First-principles data

| compound | functional | remark | nearest-neighbor Rh distance at the saddle point of the minimum-barrier hop [Å] | height h at the TS of the most favorable hop, above the top atom of the clean surface [Å] | Bader charge at the saddle point of the lowest-barrier hop [e] | absolute Hirshfeld spin moment of the adatom at the saddle point of the easiest hop [μB] |
|---|---|---|---|---|---|---|
| one adsorbed Zn atom on an Rh(100) substrate | r²SCAN+rVV10 | the program warned about an electronic state | 2.42 | 1.98 | 0.32 | 0.00 |